Computed values

crystal  system  method  Sc–N nearest-neighbour bond length for charge 0 [Å]  off-centre displacement of the Sc atom at charge 0 [Å]
gallium(III) nitride  Sc_Ga defect  HSE06  2.03  0.04